O-doped layered hexagonal AlN, held flat, with O on 6.25% of anion sites and 2.08% of cation sites vacant for compensation, clamped to the wurtzite phase's (0001) plane at 0% biaxial strain, Al47N45O3 cell / HSE06 on r2SCAN+rVV10 geometries (remark: not checked against measurements) / ΔEv (Ev minus that of the wurtzite film, anion-referenced) 0.49 eV / conduction band minimum relative to that of the wurtzite film, aligned at the anions 0.87 eV
(Ca, Zr) co-doped layered hexagonal AlN with 8.33% Ca and 8.33% Zr on the cation sites, layers held flat, wz (0001) in-plane lattice, ε∥ = +3%, 1 SQS, Al40Ca4Zr4N48 / HSE06 on r2SCAN+rVV10 geometries (remark: not checked against measurements) / ΔEv (Ev minus that of the wurtzite film, anion-referenced) 0.71 eV / conduction band minimum relative to that of the wurtzite film, aligned at the anions -0.03 eV
planar-constrained hexagonal h-GaN with 16.7% of the cations replaced by In, wz (0001) in-plane lattice, ε∥ = +1%, 1 SQS, Ga40In8N48 / HSE06 on r2SCAN+rVV10 geometries (remark: not checked against measurements) / ΔEv (Ev minus that of the wurtzite film, anion-referenced) 0.14 eV / conduction band minimum relative to that of the wurtzite film, aligned at the anions 0.23 eV
planar-constrained hexagonal h-GaN with 33.3% of the cations replaced by Lu, wz (0001) in-plane lattice, ε∥ = +3%, 1 SQS, Ga32Lu16N48 / HSE06 on r2SCAN+rVV10 geometries (remark: not checked against measurements) / ΔEv (Ev minus that of the wurtzite film, anion-referenced) 0.59 eV / conduction band minimum relative to that of the wurtzite film, aligned at the anions 0.21 eV
layered hexagonal (held flat) GaN with Ca on 8.33% of the cation sites and Zr on 8.33% of the cation sites, clamped to the wurtzite phase's (0001) plane at -2% biaxial strain, one quasi-random Ga40Ca4Zr4N48 cell / HSE06 on r2SCAN+rVV10 geometries (remark: not checked against measurements) / ΔEv (Ev minus that of the wurtzite film, anion-referenced) 0.05 eV / conduction band minimum relative to that of the wurtzite film, aligned at the anions -0.26 eV
layered hexagonal (held flat) AlN with Y on 33.3% of the cation sites, clamped to the wurtzite phase's (0001) plane at -2% biaxial strain, one quasi-random Al32Y16N48 cell / HSE06 on r2SCAN+rVV10 geometries (remark: not checked against measurements) / ΔEv (Ev minus that of the wurtzite film, anion-referenced) 0.48 eV / conduction band minimum relative to that of the wurtzite film, aligned at the anions -0.38 eV